At the diffusion Monte Carlo on cohesion (with LDA's fixed nodes, against r2SCAN+rVV10) level, B6BrK3O10 (space group R3m, #160) shows a DMC correction to E_coh of -0.12 eV/atom.

At the diffusion Monte Carlo on cohesion (with LDA's fixed nodes, against r2SCAN) level, LiN3Si2 (space group Cmc21, #36) shows a DMC correction to E_coh of 0.08 eV/atom.

According to diffusion Monte Carlo on cohesion (with LDA's fixed nodes, against r2SCAN+rVV10), Mg2N2Sr (space group P-3m1, #164) has a DMC correction to E_coh of -0.24 eV/atom.

At the diffusion Monte Carlo on cohesion (with LDA's fixed nodes, against r2SCAN) level, Ca4Al6O13 (tetracalcium trialuminate) (space group I-43m, #217) shows a DMC correction to E_coh of -0.03 eV/atom.

At the diffusion Monte Carlo on cohesion (with LDA's fixed nodes, against r2SCAN) level, anti-bixbyite magnesium nitride shows a DMC correction to E_coh of -0.09 eV/atom.

At the diffusion Monte Carlo on cohesion (with LDA's fixed nodes, against r2SCAN) level, Sc6TeO12 (space group R-3) shows a DMC correction to E_coh of -0.16 eV/atom.

According to diffusion Monte Carlo on cohesion (with LDA's fixed nodes, against r2SCAN+rVV10), Cl2FP (space group Pnma, #62) has a DMC correction to E_coh of -0.12 eV/atom.

At the diffusion Monte Carlo on cohesion (with LDA's fixed nodes, against r2SCAN) level, alpha-aluminum oxide shows a DMC correction to E_coh of 0.03 eV/atom.

According to diffusion Monte Carlo on cohesion (with LDA's fixed nodes, against r2SCAN), Mg5SeTe4 (space group I4/mmm, #139) has a DMC correction to E_coh of 0.02 eV/atom.

At the diffusion Monte Carlo on cohesion (with LDA's fixed nodes, against r2SCAN) level, CsLiMgS2 (space group I-4m2) shows a DMC correction to E_coh of 0.04 eV/atom.

At the diffusion Monte Carlo on cohesion (with LDA's fixed nodes, against r2SCAN) level, BaN8OSi6 (space group Imm2, #44) shows a DMC correction to E_coh of 0.07 eV/atom.

At the diffusion Monte Carlo on cohesion (with LDA's fixed nodes, against r2SCAN) level, AlO3Si (space group P-31m, #162) shows a DMC correction to E_coh of 0.03 eV/atom.

According to diffusion Monte Carlo on cohesion (with LDA's fixed nodes, against r2SCAN), Ba4P2O (space group I4/mmm) has a DMC correction to E_coh of -0.14 eV/atom.

According to diffusion Monte Carlo on cohesion (with LDA's fixed nodes, against r2SCAN), CaAl2O4 (space group P21/c) has a DMC correction to E_coh of -0.04 eV/atom.

According to diffusion Monte Carlo on cohesion (with LDA's fixed nodes, against r2SCAN+rVV10), As2S5 (space group Fdd2) has a DMC correction to E_coh of -0.24 eV/atom.

At the diffusion Monte Carlo on cohesion (with LDA's fixed nodes, against r2SCAN) level, Al3Ba3N5 (space group P-1, #2) shows a DMC correction to E_coh of -0.07 eV/atom.